Computed values

The initial uptake of HfCl4 after the inhibitor thiophene (100 Pa; a layer with a one-molecule gap in each cell wherever it stays) on bare Ru(0001) versus amorphous HfO2 with 6.7 OH per nm² (precursor at 10 Pa) was studied in transition-state theory on rev-vdW-DF2//r2SCAN+rVV10 (no better than guessing on published processes) (remark: this method missed its lab check on sticking probabilities; first steps on ideal surfaces, not a film's selectivity; one patch of a glass that a learned potential made; this approach missed its lab check on selectivity; uptake on HfO2 may be too high; uptake on Ru(0001) may be too high), where its log10 of the ratio of the uptake rate on Ru(0001) to that on HfO$_{2}$ at 150 °C equals 0.0, its log10 of the ratio of the uptake rate on Ru(0001) to that on HfO$_{2}$ at 250 °C equals 0.0 and its log10 of the ratio of the uptake rate on Ru(0001) to that on HfO$_{2}$ at 350 °C equals -0.9.